Simulation summary

## La₂O₃ in non-crystalline form, reaction La-O + H2O → La-OH + H-O of one molecule with one La-O bond, at one 2.45 Å bond picked for a low transition state, with the attacked La bonded to 6 O, and the leaving O to 4 La at angles of 91°, 102° and 152° to the bond, with the molecule beside it, before it reacts
r2SCAN+rVV10 results
remark: a learned potential made the glass; other bonds change too
Bader atomic charge Q of the attacked lanthanum centre: 2.12 e
atoms-in-molecules (AIM) net charge of the leaving oxygen: -1.38 e
Bader charge of the molecule-derived O: -1.37 e
Bader charge on the transferred H atom: 0.63 e